First-principles data

When substitutional phosphorus on the tin site ($\mathrm{P_{Sn}}$) (next to 1 Si and 3 Sn) in ordered Sn$_{0.4}$Si$_{0.6}$ (space group #12) (site fraction 1/12) is calculated with PBEsol, the lattice constant a is 7.117 Å, the lattice parameter b is 4.108 Å, the lattice parameter c is 17.11 Å, the mean distance between the dopant and its 4 nearest neighbours is 2.477 Å and the change in cell volume per atom is -2.009 %.